DFT results

An Al atom (bonded to 8 Ti at 2.65 to 2.92 Å; in the electrode's outer plane) in a stack of amorphous HfO2 between Ti3AlC(001) electrodes was studied in PBEsol ΔSCF on r2SCAN geometries (remark: atoms' shifts narrowly missed their lab check; one small model of the interface; the stack's own moments are left out), where its XPS binding energy of Al 2p with respect to the Fermi level, calibrated to a single experimental line equals 72.13 eV.